Computed values

r2SCAN predicts that La2RhSe in R-3m has a bulk resistivity × MFP, basal plane of 20.26 10⁻¹⁶ Ω m² and a c-axis resistivity scaling figure of merit (ρ_0λ) of 15.74 10⁻¹⁶ Ω m².
r2SCAN gives gamma-TiAl in P4/mmm a bulk resistivity × MFP, basal plane of 8.536 10⁻¹⁶ Ω m² and a c-axis resistivity scaling figure of merit (ρ_0λ) of 10.80 10⁻¹⁶ Ω m².
r2SCAN gives TiNbC in R3m a bulk resistivity × MFP, basal plane of 11.73 10⁻¹⁶ Ω m² and a c-axis resistivity scaling figure of merit (ρ_0λ) of 8.242 10⁻¹⁶ Ω m².
PBEsol gives Ta2NbMo3 in R-3m a bulk resistivity × MFP, basal plane of 11.99 10⁻¹⁶ Ω m², a c-axis resistivity scaling figure of merit (ρ_0λ) of 13.33 10⁻¹⁶ Ω m², a Hill-averaged Poisson ratio of 0.362, a polycrystalline longitudinal sound velocity of 5.229 km/s, a transverse sound velocity v_t of the polycrystalline aggregate of 2.434 km/s and a Debye temperature from elastic constants of 317.2 K.
PBEsol predicts that HfZn3 in P4/mmm has a bulk resistivity × MFP, basal plane of 9.136 10⁻¹⁶ Ω m², a c-axis resistivity scaling figure of merit (ρ_0λ) of 12.77 10⁻¹⁶ Ω m², a Hill-averaged Poisson ratio of 0.311, a polycrystalline longitudinal sound velocity of 4.115 km/s, a transverse sound velocity v_t of the polycrystalline aggregate of 2.156 km/s and a Debye temperature from elastic constants of 287.8 K.
PBEsol predicts that HfAg2 in P6/mmm (constrained to the HfCu2 lattice) has a bulk resistivity × MFP, basal plane of 12.67 10⁻¹⁶ Ω m² and a c-axis resistivity scaling figure of merit (ρ_0λ) of 7.296 10⁻¹⁶ Ω m².
PBEsol predicts that BaMg2AgAl in I4mm has a bulk resistivity × MFP, basal plane of 17.01 10⁻¹⁶ Ω m², a c-axis resistivity scaling figure of merit (ρ_0λ) of 16.64 10⁻¹⁶ Ω m², a Hill-averaged Poisson ratio of 0.387, a polycrystalline longitudinal sound velocity of 3.599 km/s, a transverse sound velocity v_t of the polycrystalline aggregate of 1.547 km/s and a Debye temperature from elastic constants of 175.2 K.
PBEsol gives Sc2Au3Ag in P4mm a bulk resistivity × MFP, basal plane of 15.32 10⁻¹⁶ Ω m², a c-axis resistivity scaling figure of merit (ρ_0λ) of 24.14 10⁻¹⁶ Ω m² and a Hill-averaged Poisson ratio of 0.320.
r2SCAN predicts that RuGe2 in I4/mcm has a bulk resistivity × MFP, basal plane of 9.611 10⁻¹⁶ Ω m² and a c-axis resistivity scaling figure of merit (ρ_0λ) of 10.72 10⁻¹⁶ Ω m².
PBEsol predicts that Y2ZnGa3 in P3m1 has a bulk resistivity × MFP, basal plane of 15.53 10⁻¹⁶ Ω m², a c-axis resistivity scaling figure of merit (ρ_0λ) of 21.13 10⁻¹⁶ Ω m², a Hill-averaged Poisson ratio of 0.226, a polycrystalline longitudinal sound velocity of 4.892 km/s, a transverse sound velocity v_t of the polycrystalline aggregate of 2.913 km/s and a Debye temperature from elastic constants of 357.1 K.
PBEsol gives NbWGe2Si2 in P4mm a bulk resistivity × MFP, basal plane of 16.23 10⁻¹⁶ Ω m², a c-axis resistivity scaling figure of merit (ρ_0λ) of 64.03 10⁻¹⁶ Ω m², a Hill-averaged Poisson ratio of 0.182, a polycrystalline longitudinal sound velocity of 6.566 km/s, a transverse sound velocity v_t of the polycrystalline aggregate of 4.095 km/s and a Debye temperature from elastic constants of 549.1 K.
PBEsol gives In3Se in R-3m a bulk resistivity × MFP, basal plane of 14.92 10⁻¹⁶ Ω m² and a c-axis resistivity scaling figure of merit (ρ_0λ) of 12.45 10⁻¹⁶ Ω m².
PBEsol predicts that ScZrN in P-6m2 has a bulk resistivity × MFP, basal plane of 25.64 10⁻¹⁶ Ω m², a c-axis resistivity scaling figure of merit (ρ_0λ) of 72.96 10⁻¹⁶ Ω m², a Hill-averaged Poisson ratio of 0.271, a polycrystalline longitudinal sound velocity of 6.365 km/s, a transverse sound velocity v_t of the polycrystalline aggregate of 3.567 km/s and a Debye temperature from elastic constants of 474.6 K.
BEEF-vdW predicts that W2IrRh in P4/mmm has a bulk resistivity × MFP, basal plane of 7.414 10⁻¹⁶ Ω m² and a c-axis resistivity scaling figure of merit (ρ_0λ) of 11.62 10⁻¹⁶ Ω m².
PBEsol gives LaIrGe2Si in I4mm a bulk resistivity × MFP, basal plane of 21.28 10⁻¹⁶ Ω m², a c-axis resistivity scaling figure of merit (ρ_0λ) of 15.66 10⁻¹⁶ Ω m², a Hill-averaged Poisson ratio of 0.284, a polycrystalline longitudinal sound velocity of 4.752 km/s, a transverse sound velocity v_t of the polycrystalline aggregate of 2.609 km/s and a Debye temperature from elastic constants of 324.8 K.
PBEsol predicts that NbRhPtPd in I-4m2 (constrained to the NbRhPtCu lattice) has a bulk resistivity × MFP, basal plane of 13.75 10⁻¹⁶ Ω m² and a c-axis resistivity scaling figure of merit (ρ_0λ) of 9.396 10⁻¹⁶ Ω m².
r2SCAN gives CdScSe2 in R-3m a bulk resistivity × MFP, basal plane of 27.60 10⁻¹⁶ Ω m² and a c-axis resistivity scaling figure of merit (ρ_0λ) of 11.24 10⁻¹⁶ Ω m².
r2SCAN gives BaAuNiGa in R3m a bulk resistivity × MFP, basal plane of 11.21 10⁻¹⁶ Ω m² and a c-axis resistivity scaling figure of merit (ρ_0λ) of 30.06 10⁻¹⁶ Ω m².
r2SCAN gives ZrHfRu in I4mm a bulk resistivity × MFP, basal plane of 8.253 10⁻¹⁶ Ω m² and a c-axis resistivity scaling figure of merit (ρ_0λ) of 20.21 10⁻¹⁶ Ω m².
PBEsol gives ZnIr2Sn2 in P-3m1 a bulk resistivity × MFP, basal plane of 9.875 10⁻¹⁶ Ω m², a c-axis resistivity scaling figure of merit (ρ_0λ) of 21.15 10⁻¹⁶ Ω m², a Hill-averaged Poisson ratio of 0.342, a polycrystalline longitudinal sound velocity of 4.277 km/s, a transverse sound velocity v_t of the polycrystalline aggregate of 2.093 km/s and a Debye temperature from elastic constants of 267.6 K.
PBEsol gives Lu2TeS in R-3m a bulk resistivity × MFP, basal plane of 28.24 10⁻¹⁶ Ω m², a Hill-averaged Poisson ratio of 0.309, a polycrystalline longitudinal sound velocity of 3.816 km/s, a transverse sound velocity v_t of the polycrystalline aggregate of 2.005 km/s and a Debye temperature from elastic constants of 237.0 K.
PBEsol gives SrAgNiZn in R3m (constrained to the SrIrNiZn lattice) a bulk resistivity × MFP, basal plane of 12.87 10⁻¹⁶ Ω m² and a c-axis resistivity scaling figure of merit (ρ_0λ) of 44.94 10⁻¹⁶ Ω m².
r2SCAN gives Sc2RuIn in P4/mmm a bulk resistivity × MFP, basal plane of 23.27 10⁻¹⁶ Ω m² and a c-axis resistivity scaling figure of merit (ρ_0λ) of 12.22 10⁻¹⁶ Ω m².
PBEsol gives LaYAgAl in P4mm (constrained to the LaYAgZn lattice) a bulk resistivity × MFP, basal plane of 16.30 10⁻¹⁶ Ω m² and a c-axis resistivity scaling figure of merit (ρ_0λ) of 21.46 10⁻¹⁶ Ω m².